DFT results

formula  case  functional  remark  result
gas-phase ligand exchange Pt(acac)2 + BH3 → PtH(acac) + BH2OC(CH3)(CHC(CH3)(O))  acac: acetylacetonate  r²SCAN-D4//ωB97X-D3(BJ)  not checked against measurements  reaction enthalpy at 298 K 0.9 kJ/mol
the gas-phase reaction Al(N(CH3)2)2(acac) → Al(CH3C(O)CHC(CH2)O)(N(CH3)2) + HN(CH3)2  acac: acetylacetonate  r²SCAN-D4//PBE0-D3(BJ)  not checked against measurements  reaction enthalpy at 298 K 189.3 kJ/mol
gas-phase reaction Pt(acac)2 + H2O → Pt(OH)(acac) + Hacac  acac: acetylacetonato  CCSD(T)//PBE0-D3(BJ)  not checked against measurements  reaction enthalpy at 298 K 213.7 kJ/mol
gas-phase reaction Ti(N(CH3)2)2Cl2 → Ti(CH3NCH2)(N(CH3)2)Cl2 + H  -  CCSD(T)//PBE0-D3(BJ)  not checked against measurements  reaction enthalpy at 298 K 342.6 kJ/mol
gas-phase reaction MoF4 + NH3 → MoF3(NH2) + HF  -  ωB97M-V//PBE0-D3(BJ)  not checked against measurements  reaction enthalpy at 298 K 37.8 kJ/mol; Gibbs energy of reaction at 298 K and 1 bar 34 kJ/mol; Gibbs energy of reaction at 500 K and 1 bar 30 kJ/mol; Gibbs energy of reaction at 700 K and 1 bar 26 kJ/mol
the gas-phase reaction WCl6 + H2 → WHCl5 + HCl  -  PBE0-D3(BJ)  not checked against measurements  reaction enthalpy at 298 K 70.2 kJ/mol; reaction entropy at 298 K and 1 bar 59 J/(mol K)
gas-phase reaction Mo(MeCp)(CO)2(NO) + H2 → MoH(CO)2(NO) + MeCpH  -  CCSD(T)//PBE0-D3(BJ)  not checked against measurements  reaction enthalpy at 298 K 320.6 kJ/mol
the gas-phase abstraction BCl3 + SiCl3 → BCl2 + SiCl4  -  r²SCAN-D4//ωB97X-D3(BJ)  -  reaction enthalpy at 298 K 38.6 kJ/mol
gas-phase insertion pathway from BCl3 + SiF2 to BCl2SiClF2  -  CCSD(T)//ωB97X-D3(BJ)  -  reaction enthalpy at 298 K -141.9 kJ/mol
gas-phase ligand exchange Ru(C2H5)Cp(CO)2 + AlH3 → RuHCp(CO)2 + AlH2(C2H5)  -  PBE0-D3(BJ)//ωB97X-D3(BJ)  not checked against measurements  reaction enthalpy at 298 K -60.9 kJ/mol
gas-phase reaction PH2(OEt) → PH + EtOH  -  ωB97M-V//PBE0-D3(BJ) in PySCF  not checked against measurements  reaction enthalpy at 298 K 232.6 kJ/mol
gas-phase reaction WO(OiPr)4 → WO(OH)(OiPr)3 + propene  -  ωB97M-V//PBE0-D3(BJ)  not checked against measurements  reaction enthalpy at 298 K 73.8 kJ/mol; Gibbs energy of reaction at 298 K and 1 bar 18 kJ/mol; Gibbs energy of reaction at 500 K and 1 bar -23 kJ/mol; Gibbs energy of reaction at 700 K and 1 bar -64 kJ/mol
gas-phase reaction MoHCp(CO)3 → MoCp(CO)3 + H  -  rev-vdW-DF2//PBE0-D3(BJ)  not checked against measurements  reaction enthalpy at 298 K 286.2 kJ/mol
the gas-phase reaction Al(N(CH3)2)3 → AlH(N(CH3)2)2 + CH3NCH2  -  ωB97M(2)//PBE0-D3(BJ)  not checked against measurements  reaction enthalpy at 298 K 165.9 kJ/mol
the gas-phase reaction Nb(NtBu)(OiPr)3 → Nb(NtBu)(OH)(OiPr)2 + propene  -  ωB97M(2)//PBE0-D3(BJ)  not checked against measurements  reaction enthalpy at 298 K 79.1 kJ/mol
the gas-phase ligand exchange CoCl2 + AlH3 → CoHCl + AlH2Cl  -  PBE0-D3(BJ)//ωB97X-D3(BJ)  not checked against measurements  reaction enthalpy at 298 K -9.3 kJ/mol
gas-phase reaction WO2Cl2 + HF → WO2FCl + HCl  -  ωB97M(2)//PBE0-D3(BJ)  -  reaction enthalpy at 298 K 2.8 kJ/mol
gas-phase reaction Mo(cyclo[CH2CHCHCHCHCHCH])(CO)2 + Si(OH)(NH2)3 → MoH(cyclo[CH2CHCHCHCHCHCH])(OSi(NH2)3)(CO)2  second reactant: a molecular model of a silanol on nitride; surface modeled: silicon nitride  PBE0-D3(BJ)//ωB97X-D3(BJ)  not checked against measurements  reaction enthalpy at 298 K -46.5 kJ/mol
the gas-phase reaction RuOF4 → RuOF3 + F  -  rev-vdW-DF2//PBE0-D3(BJ)  not checked against measurements  reaction enthalpy at 298 K 356.8 kJ/mol
gas-phase reaction Al(NEtMe)3 → Al(NHMe)(NEtMe)2 + C2H4  -  PBE0-D3(BJ)  not checked against measurements  reaction enthalpy at 298 K 89.9 kJ/mol; reaction entropy at 298 K and 1 bar 172 J/(mol K)
gas-phase reaction PtCl2(CO)2 + HI → PtClI(CO)2 + HCl  -  ωB97M-V//ωB97X-D3(BJ)  this method missed its lab check on transition metals' reaction enthalpies  reaction enthalpy at 298 K -37.0 kJ/mol; Gibbs energy of reaction at 100 °C and 1 bar -37.9 kJ/mol; Gibbs energy of reaction at 200 °C and 1 bar -37.9 kJ/mol; Gibbs energy of reaction at 300 °C and 1 bar -37.9 kJ/mol; Gibbs energy of reaction at 400 °C and 1 bar -37.9 kJ/mol
gas-phase reaction WBr5 → WBr4 + Br  -  ωB97M(2)//PBE0-D3(BJ)  not checked against measurements; spin-orbit coupling is treated only roughly  reaction enthalpy at 298 K 203.4 kJ/mol
gas-phase reaction HfI4 + SiH3NHSiH3 → Hf(N(SiH3)2)I3 + HI  second reactant: a molecular model of an imide bridge; surface modeled: silicon nitride  CCSD(T)//ωB97X-D3(BJ)  not checked against measurements; the new group bends back onto the metal, which a surface may not allow  reaction enthalpy at 298 K 33.1 kJ/mol
gas-phase silylation Cu(iPr-amd) + SiH4 → Cu(SiH3) + HiPr-amd  HiPr-amd: N,N'-diisopropylacetamidine, iPr-amd: N,N'-diisopropylacetamidinate  PBE0-D3(BJ)//ωB97X-D3(BJ)  not checked against measurements  reaction enthalpy at 298 K -17.6 kJ/mol